Calculated properties

Mg3CdTe4 in No. 215, sodium substitutional on magnesium, ordered alloy by r²SCAN+rVV10 -> minimum Na–Te interatomic distance in charge state 0 2.93 Å, magnitude of the Na displacement from its lattice site for defect charge 0 0.12 Å